DFT results

crystal, space group, case, theory, remark, result
orthorhombic F₃Y, -, "Feᵢ diffusion, +3 charge state, unpaired electrons: 5", RPA+ on HSE06's orbitals, this method missed its lab check, migration barrier (along [0 1 0]) 1.90 eV
potassium erbium telluride (KErTe₂), R3̄m, "(101̄4) facet, Te termination above KEr, from the bulk band edges", r²SCAN+rVV10, 4f levels left out, ionization potential 4.68 eV